Computed values

compound	space group	system	theory	remark	result	measured
BiInS2Te	Imm2, No. 44	-	LDA	-	computed band gap 1.05 eV	-
cubic perovskite calcium manganite	-	pressure: 2.5 GPa	LDA	-	magnetic moment per atom 0.00 μ_B/atom	-
VSeTe	-	nanosheet	r²SCAN	doubtful	work function 4.88 eV	-
selenium	P3121, No. 152	-	r²SCAN+D3(BJ)	-	computed band gap 0.63 eV	band gap = 1.74 eV
Ga3Al3P5As	Pmm2, No. 25	ε_[100] = +1%, uniaxial	PBE	-	cell parameter a 3.963 Å; cell length b 11.77 Å; c lattice constant 5.507 Å; ρ_calc 3.360 g/cm³; ⟨dNN⟩ 2.392 Å; distance from aluminum to the closest atom in its first coordination shell 2.375 Å	-
TiPBr	P-6m2	-1.5% biaxial strain in the (0001) plane	vdW-DF2	-	computed minimum direct band gap 0.294 eV	-
W2Mo	P-3m1, No. 164	-	SCAN	-	electronic DOS in a window of about ±0.2 eV centered on the Fermi energy 0.447 states/eV per atom; mean Fermi velocity ⟨vF⟩ 8.538 10⁵ m/s	-
Hf2ZrSe3Te3	P3m1, No. 156	+0.5% biaxial strain parallel to (0001)	PBE+D3(BJ)	-	cell volume per atom 26.8 Å³/atom	-